Calculated properties

free-standing (-111) slab of monoclinic (P21/c) HfO2 with 6 cation layers, 2-by-1 cell, both faces clean / r²SCAN+rVV10 (remark: not checked against measurements; the k-mesh can miss a band edge) / ionisation energy (mean of both faces) 6.85 eV / electron affinity (mean of both faces) 2.66 eV / calculated band gap (counting any surface states) 4.18 eV
a free-standing (211) film of 5 cation layers cut from antipolar orthorhombic (Pbca) ZrO2, indexed on a 10.1 × 5.3 × 5.1 Å cell, bare / one-shot HSE06 on r²SCAN+rVV10 orbitals and geometries (remark: this method missed its lab check; the k-mesh can miss a band edge) / ionisation energy (from the bulk band edge, mean of both faces) 8.17 eV
free-standing (100) slab of monoclinic (P21/c) Hf0.5Zr0.5O2 with 6 cation layers, 27 Å² in-plane cell with alternate Hf and Zr layers, 1 O removed and 1 NH substituted at each of the two surfaces / r²SCAN+rVV10 (remark: the same calculation in HSE06 missed its lab check; sensitive to the arrangement of H; the k-mesh can miss a band edge) / ionisation energy (from the bulk band edge, mean of both faces) 6.34 eV